{"formula": "low-density amorphous InGaZnO₄ (5.24 g/cm³)", "case": "In atom (bonded to 6 O at 2.06 to 2.40 Å), quenched structure 3, no defects", "xc": "r2SCAN with semicore states", "remark": "such values missed their lab check, which had only other elements; a learned potential made the glass", "C_Q(¹¹⁵In) [MHz]": -160}